DFT results

Calculations on the Ga interstitial in CaF2-type CoSi$_{2}$ with r2SCAN yield a change of the cell's net moment with one Ga atom added of 0.00 μB.
Calculations on the Ga interstitial in hexagonal Cr$_{5}$N$_{6}$ (P6$_{3}$/mcm) with r2SCAN yield a change of the cell's net moment with one Ga atom added of 3 μB.
Calculations on interstitial Ga in Ni2Pt3 (P-1) with r2SCAN yield a change of the cell's net moment with one Ga atom added of -1.47 μB.